DFT results

Task: estimate the LDA result for MoTi (space group No. 65).
Answer: electronic density of states near the Fermi level (within about 0.2 eV) 1.100 states/eV per atom and average vF 4.798 10⁵ m/s

Q: What does PBEsol give for Cd₂N₂Zn (space group No. 139) (-0.75% [110] uniaxial strain)?
A: The a-axis length is 3.373 Å, the c is 12.70 Å, the density is 7.314 g cm⁻³, the average nearest-neighbor distance is 2.057 Å, the smallest first-neighbour distance of zinc is 1.839 Å and the distance from Zn to its farthest first-shell neighbor is 1.839 Å.

Q: What does LDA give for SnSi2GeO8 (space group C2)?
A: The computed bandgap is 3.27 eV.

Q: What does r2SCAN+D3(BJ) give for CGe (space group No. 194) (under 1 GPa pressure) (remark: doubtful)?
A: The lowest zone-center optical phonon frequency (negative if imaginary) is 49.11 cm⁻¹.

Task: estimate the PET-OMAD-S (machine-learned potential) result for AlIn₂P₂Sb (space group No. 44).
Answer: lowest zone-center optical phonon frequency (negative if imaginary) 53.50 cm⁻¹

Task: estimate the PBEsol result for FePtSr (space group No. 74).
Answer: electronic density of states near the Fermi level (within about 0.2 eV) 0.784 states/eV per atom, spin polarization near the Fermi level -50.99 % and largest atomic spin magnetic moment 2.627 μ_B

Task: estimate the PBE result for cubic perovskite SrNbO3 (space group Pm-3m) (+0.8% uniaxial strain along [111]) (remark: doubtful).
Answer: electronic density of states near the Fermi level (within about 0.2 eV) 0.238 states/eV per atom

Q: What does PBE give for O₅TiW (space group No. 9) (+2.4% (100) biaxial strain)?
A: The reciprocal of the direction-averaged inverse hole effective mass is 3.228 m_e, the E(ε) − E(0) is 8.088 meV atom⁻¹ and the average of the two in-plane principal stresses (tension taken as positive) is 4.644 GPa.